DFT results

We ran B3LYP-D4/C-PCM on the oxidation of SiH(GeH₃)₂-H (a cluster analogue of SiGe) at its Si-H bond by ethaneperoxoic acid in aqueous media (3 additional explicit water molecules, 1 M etchant, single-step oxidation) (remark: this method missed its lab check; B3LYP-D4 and ωB97M-V disagree, so the saddle may be misplaced) and found that its Gibbs energy rise at 25 °C (between the two points that set ωB97M-V's barrier) is 103.0 kJ/mol.
We ran B3LYP-D4/C-PCM on the aqueous GaF₂(H₂O)-OGa(OH)₂(H₂O) + HF reaction (Ga–O cleavage, Ga₂O₃ cluster model) (plus 3 explicit H2O, etchant conc. 1 M, route beginning with attachment of the incoming group to the metal) (remark: this method missed its lab check; the metal has fewer neighbors than in many solids, so may react far more easily than its film; the metal may hold too few waters; ωB97M-V's barriers on metals are below measured ones; forms with a further bridge, which can be much lower, were left out) and found that its Gibbs energy rise at 25 °C (between the two points that set ωB97M-V's barrier) is 25.9 kJ/mol.
We ran B3LYP-D4/C-PCM on the wet-etch step in which HF and H₃O⁺ in water jointly break the Ge-O bond of the GeO₂ cluster model Ge(OH)F₂-OGe(OH)₃ (with 3 extra water molecules treated explicitly, 1 mol L⁻¹ preassembled etchant, via an associative pathway) (remark: this method missed its lab check) and found that its Gibbs energy rise at 25 °C (between the two points that set ωB97M-V's barrier) is 32.3 kJ/mol.
When the aqueous cleavage of the Si-Si bond of SiH2(OH)-SiH2BH3⁻ (a cluster model of boron-doped silicon) by HF (3 extra explicit H2O, [etchant] = 1 M, associative pathway) is calculated with B3LYP-D4/C-PCM (remark: this method missed its lab check), the Gibbs energy rise at 25 °C (between the two points that set ωB97M-V's barrier) is 152.1 kJ/mol.
We ran B3LYP-D4/C-PCM on Si–C bond cleavage by aqueous F⁻ in the low-k organosilicate cluster model Si(OSiH₃)₂(OH)-CH₃ (3 extra explicit H2O, [etchant] = 1 M, associative pathway) (remark: this method missed its lab check) and found that its Gibbs energy rise at 25 °C (between the two points that set ωB97M-V's barrier) is 196.5 kJ/mol.
We ran B3LYP-D4/C-PCM on the aqueous cleavage of the Si-N bond of Si(NH2)2F-NHSiH3 (a cluster model of silicon nitride) by HF2⁻ (6 further explicit waters, etchant at 1 mol/L, associative path) (remark: this method missed its lab check; probably overstates the barrier, as another protonated group would leave first; ωB97M-V's Si-N barriers are far below those from measured etch rates) and found that its Gibbs energy rise at 25 °C (between the two points that set ωB97M-V's barrier) is 47.2 kJ/mol.
When the aqueous cleavage of the Si-N bond of Si(NHSiH3)(OH)2-NHSiH3 (a cluster model of silicon nitride) by HF with H3O⁺ (3 further explicit waters, etchant at 1 mol/L, its parts already together, associative path) is calculated with B3LYP-D4/C-PCM (remark: this method missed its lab check; rough, as its top isn't a saddle; ωB97M-V's Si-N barriers are far below those from measured etch rates), the Gibbs energy rise at 25 °C (between the two points that set ωB97M-V's barrier) is 23.7 kJ/mol.
When the aqueous cleavage of the Zn-O bond of Zn(OH)(H2O)2-OZn(OH)(H2O)2 (a cluster model of an oxide of In, Ga, Zn or Sn, such as IGZO or ITO) by H2O2 (keeping its O-O bond) (plus 3 explicit H2O, etchant conc. 1 M, route beginning with attachment of the incoming group to the metal) is calculated with B3LYP-D4/C-PCM (remark: this method missed its lab check; the metal has fewer neighbors than in many solids, so may react far more easily than its film; the metal may hold too few waters; ωB97M-V's barriers on metals are below measured ones; forms with a further bridge, which can be much lower, were left out), the Gibbs energy rise at 25 °C (between the two points that set ωB97M-V's barrier) is 37.8 kJ/mol.
We ran B3LYP-D4/C-PCM on OH⁻-mediated Si–O bond scission in [SiF₃–OB(OH)₃]⁻ (borosilicate glass cluster model) in water (3 extra explicit H2O, [etchant] = 1 M, associative pathway) (remark: this method missed its lab check; continuum solvation is poor at so high a charge) and found that its Gibbs energy rise at 25 °C (between the two points that set ωB97M-V's barrier) is 65.5 kJ/mol.
When the attack of aqueous OH⁻, accompanied by N(CH₃)₄⁺, that breaks the Ge–Ge bond of the Ge cluster model GeH₂(GeH₃)-GeH₃ (direct mechanism with no adduct intermediate, 3 additional explicit waters, preformed etchant complex at 1 mol/L) is calculated with B3LYP-D4/C-PCM (remark: this method missed its lab check; ωB97M-V's barriers for Ge and SiGe are far above those from measured etch rates), the Gibbs energy rise at 25 °C (between the two points that set ωB97M-V's barrier) is 102.6 kJ/mol.
We ran B3LYP-D4/C-PCM on the aqueous oxidation of the Si-Si bond of SiF-Si under the dimer of a nine-atom cage cut from Si(100) and capped with H (a cluster model of silicon) by HO2⁻ (3 additional explicit water molecules, 1 M etchant, stepwise oxidation) (remark: this method missed its lab check) and found that its Gibbs energy rise at 25 °C (between the two points that set ωB97M-V's barrier) is 34.6 kJ/mol.
We ran B3LYP-D4/C-PCM on the aqueous cleavage of the B-O bond of [B(OH)3-OSiH3]⁻ (a cluster model of borosilicate glass) by H3PO4 (3 further explicit waters, etchant at 1 mol/L, dissociative path) (remark: this method missed its lab check) and found that its Gibbs energy rise at 25 °C (between the two points that set ωB97M-V's barrier) is 43.8 kJ/mol.
We ran B3LYP-D4/C-PCM on the aqueous cleavage of the Si-N bond of SiF3-N(SiH3)2 (a cluster model of silicon nitride) by HF with acetic acid (3 further explicit waters, etchant at 1 mol/L, its parts already together, associative path) (remark: this method missed its lab check; ωB97M-V's Si-N barriers are far below those from measured etch rates) and found that its Gibbs energy rise at 25 °C (between the two points that set ωB97M-V's barrier) is 36.2 kJ/mol.
When H₃O⁺-mediated hydrolytic cleavage of the Si–Si bond in the silicon model cluster SiH(SiH₃)(OH)-SiH₃ in aqueous acid (3 extra explicit H2O, [etchant] = 1 M, associative pathway) is calculated with B3LYP-D4/C-PCM (remark: this method missed its lab check; probably too high, as the hydronium must stay beside the bond), the Gibbs energy rise at 25 °C (between the two points that set ωB97M-V's barrier) is 168.6 kJ/mol.
When Si–Ge bond oxidation in SiH₃-GeH₃ (SiGe cluster model) by aqueous H₂O₂ (3 additional explicit water molecules, 1 M etchant, stepwise oxidation) is calculated with B3LYP-D4/C-PCM (remark: this method missed its lab check; ωB97M-V's barriers for Ge and SiGe are far above those from measured etch rates), the Gibbs energy rise at 25 °C (between the two points that set ωB97M-V's barrier) is 129.1 kJ/mol.
When Si–O bond cleavage in Si(OH)F₂-OSiH₃ (a cluster model of SiO₂) by HF₂⁻ in aqueous solution (2 extra explicit H2O, [etchant] = 1 M, associative pathway) is calculated with B3LYP-D4/C-PCM (remark: this method missed its lab check), the Gibbs energy rise at 25 °C (between the two points that set ωB97M-V's barrier) is 30.0 kJ/mol.
When Ge–H bond scission by OH⁻(aq) in the SiGe model cluster GeH₂(SiH₃)–H (3 extra explicit H2O, [etchant] = 1 M, direct route, no adduct) is calculated with B3LYP-D4/C-PCM (remark: this method missed its lab check; ωB97M-V's barriers for Ge and SiGe are far above those from measured etch rates), the Gibbs energy rise at 25 °C (between the two points that set ωB97M-V's barrier) is 125.8 kJ/mol.
We ran B3LYP-D4/C-PCM on the aqueous cleavage of the Al-N bond of Al(OH)2(H2O)-NHAl(OH)2(H2O) (a cluster model of AlN) by HBr (3 further explicit waters, etchant at 1 mol/L, its parts already together, direct path with no adduct) (remark: this method missed its lab check; the metal has fewer neighbors than in many solids, so may react far more easily than its film; the metal may hold too few waters; ωB97M-V's barriers on metals are below measured ones; forms with a further bridge, which can be much lower, were left out) and found that its Gibbs energy rise at 25 °C (between the two points that set ωB97M-V's barrier) is 69.1 kJ/mol.
We ran B3LYP-D4/C-PCM on hydrolytic cleavage of the gallium–antimony bond of the GaSb model compound GaCl₂(H₂O)-SbH₂ by H2O in an aqueous medium (hydrolysis in pure H₂O, 3 explicit waters in addition to the reactants) (remark: this method missed its lab check; the metal has fewer neighbors than in many solids, so may react far more easily than its film; the metal may hold too few waters; ωB97M-V's barriers on metals are below measured ones) and found that its Gibbs energy rise at 25 °C (between the two points that set ωB97M-V's barrier) is 88.7 kJ/mol.
When the aqueous-phase oxidation of Si(SiH₃)F₂-SiH₃ (a model cluster for silicon) by ClO⁻ at the Si-Si bond (3 additional explicit water molecules, 1 M etchant, stepwise oxidation) is calculated with B3LYP-D4/C-PCM (remark: this method missed its lab check; rough, as its top isn't a saddle), the Gibbs energy rise at 25 °C (between the two points that set ωB97M-V's barrier) is 33.1 kJ/mol.
When the aqueous cleavage of the Si-N bond of Si(NH2)3-N(SiH3)2 (a cluster model of silicon nitride) by NH2OH (by its O) (3 further explicit waters, etchant at 1 mol/L, associative path) is calculated with B3LYP-D4/C-PCM (remark: this method missed its lab check; ωB97M-V's Si-N barriers are far below those from measured etch rates), the Gibbs energy rise at 25 °C (between the two points that set ωB97M-V's barrier) is 71.9 kJ/mol.
When the aqueous cleavage of the Si-N bond of Si(NHSiH3)2(OH)-NHSiH3 (a cluster model of silicon nitride) by OH⁻ with N(CH3)4⁺ (3 further explicit waters, etchant at 1 mol/L, its parts already together, associative path) is calculated with B3LYP-D4/C-PCM (remark: this method missed its lab check; ωB97M-V's Si-N barriers are far below those from measured etch rates), the Gibbs energy rise at 25 °C (between the two points that set ωB97M-V's barrier) is 80.8 kJ/mol.
We ran B3LYP-D4/C-PCM on the aqueous cleavage of the Si-O bond of SiH2(OH)-OSiH3 (a cluster model of hydrogen silsesquioxane) by water (helped by H3PO4) (3 further explicit waters, etchant at 1 mol/L, associative path) (remark: this method missed its lab check) and found that its Gibbs energy rise at 25 °C (between the two points that set ωB97M-V's barrier) is 73.8 kJ/mol.
When the aqueous cleavage of the Si-O bond of Si(OSiH3)(OH)2-OSiH3 (a cluster model of SiO2) by HO2⁻ (keeping its O-O bond) (3 further explicit waters, etchant at 1 mol/L, associative path) is calculated with B3LYP-D4/C-PCM (remark: this method missed its lab check), the Gibbs energy rise at 25 °C (between the two points that set ωB97M-V's barrier) is 80.2 kJ/mol.